{"compound": "trigonal Ba3Fe2PbO9", "space_group": "P-3m1, #164", "method": "HSE06", "largest atomic spin magnetic moment [Bohr magnetons]": 3.750}
{"compound": "W4Ni3", "space_group": "P1", "method": "PBEsol", "length of lattice vector a [Å]": 2.639, "lattice constant b [Å]": 5.979, "length of lattice vector c [Å]": 6.626}
{"compound": "hexagonal MgFe6P4", "space_group": "P-6m2, #187", "method": "HISS", "C33 [GPa]": 440.6, "C44 [GPa]": 175.1, "Poisson's ratio (Voigt–Reuss–Hill average)": 0.226}
{"compound": "CrIrNi", "system": "(010) film, about 8 Å thick (on the ordered crystal's own axes)", "method": "LDA", "electronic DOS in a window of about ±0.2 eV centered on the Fermi energy [states/eV per atom]": 0.982}
{"compound": "monoclinic Sr3CuPtO6", "space_group": "C2/c, #15", "system": "substitutional niobium impurity at the platinum site, 1 in 4", "method": "r2SCAN+rVV10", "remark": "not the ground state; doubtful: it includes the strain energy of another functional's geometry", "ΔE_sub [eV]": -6.74}
{"compound": "tetragonal Ba2InO3Cl", "space_group": "P4/nmm, #129", "system": "(100) facet, 10.5 Å film", "method": "HSE06", "IP [eV]": 5.29}
{"compound": "tetragonal Sc4RuCu", "space_group": "P4/mmm, #123", "method": "PBEsol", "cell volume per atom [Å³ per atom]": 19.3}
{"compound": "tetragonal RuRh2Al3", "space_group": "P4/mmm, #123", "system": "substitutional indium impurity at the aluminum site (8-fold site), 1 in 12", "method": "r2SCAN+rVV10+SOC", "electronic DOS in a window of about ±0.4 eV centered on the Fermi energy [states/eV per atom]": 0.285}
{"compound": "LaPd2Sn2", "space_group": "C2/m", "system": "(010) surface, 3.4 Å film", "method": "HSE06", "calculated bandgap [eV]": 0.00}
{"compound": "ScPt5Pd2", "space_group": "I4/mmm", "method": "PBEsol", "remark": "doubtful: it relaxed to a cell whose proportions differ from the given one's by over 8%", "electronic DOS in a window of about ±0.4 eV centered on the Fermi energy [states/eV per atom]": 0.895}
{"compound": "cubic HfZrWIr", "space_group": "F-43m, #216", "method": "r2SCAN-L", "electronic DOS in a window of about ±0.4 eV centered on the Fermi energy [states/eV per atom]": 0.857}
{"compound": "tetragonal TiHfCN", "space_group": "P4mm, #99", "system": "substitutional boron impurity at the carbon site (site 1 of 3), 1 in 12", "method": "HSE06", "ΔE_sub [eV]": 1.18}
{"compound": "tetragonal Sc4CSeS2", "space_group": "I4/mmm, #139", "method": "HSE06", "cell volume per atom [Å³ per atom]": 17.1}
{"compound": "rhombohedral KNa2BiBr6", "space_group": "R3, #146", "system": "neutral potassium self-interstitial, 30-atom cell", "method": "PBEsol+SOC", "remark": "doubtful: the moment doesn't fit the electron count, so bands are partly filled on this k-mesh", "total spin magnetic moment of the cell [Bohr magnetons]": 0.510, "largest atomic spin magnetic moment [Bohr magnetons]": 0.211, "maximum on-site orbital magnetic moment (absolute value) [Bohr magnetons]": 0.073}
{"compound": "BaSrCd4", "space_group": "F-43m", "method": "PBEsol", "electronic DOS in a window of about ±0.4 eV centered on the Fermi energy [states/eV per atom]": 0.671}
{"compound": "hexagonal CaY3", "space_group": "P-6m2, #187", "method": "PBEsol", "electronic DOS in a window of about ±0.2 eV centered on the Fermi energy [states/eV per atom]": 1.855, "Fermi-surface average of vF [10⁵ m/s]": 1.553}
{"compound": "orthorhombic Cs4Na2Li2TeSe3", "space_group": "Fmm2, #42", "method": "PBEsol", "cell volume per atom [Å³ per atom]": 32.2}
{"compound": "CdZn2O3", "space_group": "I-4m2", "system": "(100) surface, 9.9 Å film", "method": "PBEsol", "electron affinity (EA) [eV]": 5.16}
{"compound": "La2Si2O7", "space_group": "C2/m", "system": "(110) surface, 5.7 Å film", "method": "HSE06", "surface energy γ [J m-2]": 0.92}
{"compound": "orthorhombic SrAu2SiSe4", "space_group": "I222, #23", "method": "WC", "calculated bandgap [eV]": 1.12}
{"compound": "Hf2CrIn", "space_group": "P4/mmm", "system": "neutral Cr vacancy, 32-atom cell, from the pure elements", "method": "PBEsol", "defect formation energy [eV]": 1.07}
{"compound": "tetragonal Hf4SiP", "space_group": "P4/mcc, #124", "system": "substitutional zirconium impurity at the hafnium site, 1 in 16", "method": "PET-OMat-S (machine-learned potential)", "ΔE_sub [eV]": -0.09}
{"compound": "hexagonal Zr3Ti3SiAs2", "space_group": "P-62m, #189", "method": "MACE-MPA-0 (machine-learned potential)", "remark": "without LO-TO splitting", "highest phonon wavenumber at q = 0 (without LO–TO splitting) [1/cm]": 403}
{"compound": "orthorhombic Ca4MgTeS4", "space_group": "Immm, #71", "method": "PBEsol", "harmonic average of the effective mass of holes over crystal directions [m_0]": 0.455, "Voigt–Reuss–Hill shear modulus [GPa]": 36.58, "isotropic Young's modulus in the Voigt–Reuss–Hill (VRH) scheme [GPa]": 90.52, "highest zone-center phonon frequency of the computed cell [1/cm]": 298.1, "Poisson's ratio (Voigt–Reuss–Hill average)": 0.237, "longitudinal sound speed in the polycrystalline material [km/s]": 5.790}